## amorphous HfO2 with 6.7 F per nm², surface Hf atom (bonded to 5 F and O, and to N of the adsorbate; 1.7 Å below the adsorbate-free surface's top heavy atom) beside intact adsorbed N2H4, coverage 0.84 per nm²
HSE06 ΔSCF on r2SCAN+rVV10 geometries results
remark: its lab check passed, but had no case like this; one small patch, and a learned potential made the glass; the surface is metastable, as it has a lower form; its calibration, in a metal, may not carry over; a bond of the surface opens; less sure for a transition metal in a compound
Hf 4f7/2 binding energy (referenced to the vacuum level of the adsorbate-free surface, calibrated to one measured line): 23.29 eV